Relaxed structures from a DFT study of Au on B's site in Al7BN8 (Cm)

They can include metastable forms and reference structures, such as a clean host or a free molecule. Learned potentials proposed many of the starting structures, and made any amorphous part.

A periodic cell (Al42AuB5N48, charge +1, net moment 3 μB), relaxed in HSE06:
96
Lattice="9.7657 0 0.0055 4.8829 -9.1373 0.0027 -0.0177 0 -10.5579" pbc="T T T"
Al 5.006 -0.001 -10.55
Al 5.004 -6.077 -10.544
N 12.903 -6.091 -10.543
N 8.02 -3.05 -10.544
Al 9.886 -3.062 -10.542
N 3.12 -0.001 -10.525
Al 7.354 -7.588 -9.747
N 10.401 -7.59 -9.684
Al 12.259 -7.586 -9.689
Al 2.472 -1.553 -9.75
Al 7.375 -1.555 -9.692
N 5.517 -1.55 -9.686
N 5.481 -7.633 -9.634
Al 2.482 -4.624 -9.646
N 10.366 -4.6 -9.623
N 5.484 -4.539 -9.626
Al 7.366 -4.518 -9.643
N 10.364 -1.507 -9.63
N 8.077 -7.35 -8.019
N 3.192 -1.79 -8.022
Al 9.957 -7.556 -7.899
Al 4.843 -7.547 -7.891
Al 4.941 -4.588 -7.855
Al 9.825 -4.552 -7.852
Al 5.073 -1.581 -7.901
Al 9.725 -1.593 -7.888
N 12.717 -7.483 -7.809
N 3.029 -4.771 -7.792
N 7.913 -4.371 -7.788
N 7.83 -1.658 -7.812
N 5.533 -6.104 -6.997
N 10.604 -6.058 -6.99
B 12.208 -6.085 -6.995
Al 7.362 -5.972 -6.97
Al 2.479 -3.169 -6.974
N 5.72 -3.081 -6.994
B 7.325 -3.053 -6.998
N 10.416 -3.034 -6.995
N 0.416 -0.001 -7.014
Au 2.529 0 -7.041
N 5.453 0 -6.995
Al 7.359 -0.002 -6.971
N 12.751 -6.097 -5.402
N 7.866 -3.044 -5.404
Al 4.877 -6.096 -5.276
N 8.006 -6.097 -5.254
N 3.123 -3.045 -5.257
Al 9.759 -3.044 -5.274
Al 9.89 -6.084 -5.247
Al 5.006 -3.056 -5.25
Al 0.024 -0.002 -5.188
Al 4.968 -0.002 -5.196
N 7.931 -0.001 -5.223
N 3.098 -0.002 -4.972
Al 2.495 -4.553 -4.366
N 5.497 -4.603 -4.362
Al 7.378 -4.589 -4.363
N 10.38 -4.536 -4.359
N 5.478 -7.594 -4.346
N 10.395 -7.605 -4.333
Al 12.256 -7.623 -4.336
Al 7.353 -7.516 -4.26
Al 2.47 -1.625 -4.264
N 5.512 -1.535 -4.335
Al 7.373 -1.516 -4.339
N 10.36 -1.546 -4.343
Al 4.956 -7.624 -2.557
Al 9.85 -7.589 -2.561
Al 4.964 -4.561 -2.584
Al 9.846 -4.578 -2.581
Al 4.966 -1.55 -2.563
Al 9.839 -1.515 -2.553
N 12.81 -7.749 -2.502
N 7.93 -7.45 -2.461
N 7.928 -4.691 -2.53
N 3.046 -4.451 -2.533
N 3.045 -1.692 -2.465
N 7.928 -1.393 -2.505
N 5.716 -6.085 -1.736
B 7.352 -6.066 -1.714
N 10.438 -6.078 -1.712
Al 12.272 -6.089 -1.702
B 2.469 -3.077 -1.717
N 5.555 -3.061 -1.715
Al 7.39 -3.052 -1.704
N 10.6 -3.053 -1.732
N 0.677 -0.001 -1.714
Al 2.513 -0.002 -1.708
N 5.713 -0.001 -1.746
B 7.35 -0.003 -1.727
N 7.866 -6.046 -0.164
N 2.983 -3.096 -0.167
N 7.884 -0.002 -0.139
Al 9.77 -6.083 -0.007
Al 4.887 -3.057 -0.01
Al 0.011 -0.002 -0.003

A periodic cell (Al42AuB5N48, net moment 2 μB), relaxed in HSE06 with forces of up to 0.16 eV/Å left:
96
Lattice="9.7657 0 0.0055 4.8829 -9.1373 0.0027 -0.0177 0 -10.5579" pbc="T T T"
Al 5.002 -6.077 -10.538
N 12.899 -6.09 -10.536
Al 9.884 -3.06 -10.537
N 8.016 -3.048 -10.539
Al 0.002 0 -10.55
N 3.119 -0.001 -10.512
Al 5.005 0.001 -10.541
Al 7.363 -7.574 -9.716
N 10.4 -7.587 -9.678
Al 12.259 -7.586 -9.673
Al 2.479 -1.569 -9.725
Al 7.377 -1.552 -9.677
N 5.52 -1.548 -9.685
N 5.481 -7.626 -9.63
Al 2.482 -4.62 -9.635
N 10.362 -4.6 -9.619
N 5.476 -4.535 -9.621
Al 7.362 -4.517 -9.631
N 10.363 -1.511 -9.629
N 8.072 -7.269 -8.017
N 3.194 -1.894 -8.043
Al 4.862 -7.556 -7.874
Al 9.918 -7.546 -7.894
Al 5.032 -1.596 -7.903
Al 9.744 -1.583 -7.872
N 12.727 -7.489 -7.805
N 3.021 -4.801 -7.779
Al 4.93 -4.582 -7.846
Al 9.815 -4.556 -7.844
N 7.904 -4.345 -7.778
N 7.843 -1.654 -7.808
Au 2.602 -0.019 -7.157
N 5.528 -6.092 -6.99
N 10.607 -6.064 -6.986
B 12.212 -6.095 -7.002
Al 7.361 -5.959 -6.968
Al 2.478 -3.183 -6.977
N 5.726 -3.073 -6.989
B 7.326 -3.045 -7.004
N 10.411 -3.046 -6.988
N 0.433 0 -7.017
N 5.452 -0.003 -7.002
Al 7.359 -0.004 -6.975
N 12.753 -6.102 -5.389
N 7.87 -3.036 -5.391
Al 4.878 -6.094 -5.272
N 3.127 -3.053 -5.253
Al 9.761 -3.042 -5.27
Al 4.93 -9.136 -5.205
Al 9.832 -9.136 -5.202
N 8.009 -6.081 -5.246
Al 9.891 -6.084 -5.246
Al 5.009 -3.051 -5.249
N 7.942 0.001 -5.223
N 7.975 -9.131 -4.977
Al 2.497 -4.554 -4.365
N 5.499 -4.598 -4.357
Al 7.38 -4.582 -4.36
N 10.383 -4.536 -4.354
N 5.479 -7.59 -4.341
N 10.398 -7.607 -4.332
Al 12.261 -7.628 -4.335
Al 7.358 -7.521 -4.277
Al 2.476 -1.611 -4.285
N 5.515 -1.528 -4.335
Al 7.378 -1.509 -4.338
N 10.364 -1.544 -4.34
Al 4.958 -7.624 -2.557
Al 9.846 -7.589 -2.563
Al 4.963 -4.559 -2.582
Al 9.844 -4.576 -2.58
Al 4.962 -1.545 -2.566
Al 9.843 -1.512 -2.555
N 12.811 -7.748 -2.496
N 7.925 -7.445 -2.462
N 7.928 -4.682 -2.527
N 3.046 -4.457 -2.533
N 3.042 -1.689 -2.47
N 7.929 -1.389 -2.499
N 5.56 -9.136 -1.706
N 10.594 -9.135 -1.739
N 5.712 -6.082 -1.732
B 7.354 -6.068 -1.709
N 10.435 -6.078 -1.71
Al 12.27 -6.089 -1.696
B 2.472 -3.075 -1.713
N 5.553 -3.056 -1.714
N 10.595 -3.052 -1.731
Al 7.388 -3.048 -1.699
Al 2.514 0 -1.698
B 7.352 0 -1.719
N 7.861 -6.042 -0.17
N 2.978 -3.099 -0.184
N 7.888 0.001 -0.134
Al 9.765 -6.083 -0.003
Al 4.881 -3.051 -0.007
